Calculated properties

1. Ti diffusion along the Σ17 (530)[001] symmetric tilt grain boundary in bcc Mo: r2SCAN meta-GGA (remark: this method missed its lab check) Ti_Mo–V_Mo pair migration barrier along [001] 1.79 eV, Ti_Mo–V_Mo pair migration barrier along [3-50] 1.82 eV, Ti interstitial(cy) migration barrier along [001] 1.25 eV